- La4Hf3ZrO14 in R-3m: DFT-PBEsol (remark: doubtful) m_e* 0.88 m0
- ordered In0.5Ga0.5Te in Pm, two-dimensional (2D) nanosheet, 2 ML: PBE+D3(BJ) m_e* 0.26 m0
- lithium indium silver oxide (LiInAg6O4) in R-3m: DFT-r2SCAN m_e* 0.32 m0
- ordered Ga0.4Al0.6As in R3m: DFT-PBEsol m_e* 0.06 m0
- indium aluminum gallium oxide (InAlGa2O6) in R3: DFT-PBEsol m_e* 0.24 m0
- WSSe in Cm, sheet, 1 layer: PBE+D3(BJ) (remark: doubtful) m_e* 0.64 m0
- Al3InBP5 in Cm: DFT-PBE (remark: doubtful) m_e* 0.44 m0
- CaMgRb2F6 in Fm-3m: DFT-PBEsol m_e* 0.48 m0
- ScIn2GaAl2N6 in Cm: DFT-r2SCAN m_e* 0.24 m0
- ordered Mg0.75Cd0.25O in P-43m: DFT (LDA) m_e* 0.26 m0
- Sn2Ge3Se2TeS2 in Cm: DFT-PBEsol m_e* 0.16 m0
- indium aluminum oxide (InAlO3) in Cm: DFT-r2SCAN m_e* 0.29 m0